compound, system, functional, remark, Bader effective charge of cobalt in the ground state [e], "Bader charge on Co in the core-hole state, including the charge of the hole [e]", local spin moment m_s(Co) in the ground state [μ_B], local spin moment of Co in the presence of the core hole [μ_B]
bare Co(0001), "surface Co atom (bonded to H and 9 Co; level with the adsorbate-free surface's top heavy atom; one of 3 alike) beside reacted HBr (split into Br (on Co) and H (on Co)), coverage 1.19 per nm²", r²SCAN on r²SCAN+rVV10 geometries, other products may be lower, 0.09, -0.03, 1.81, 0.49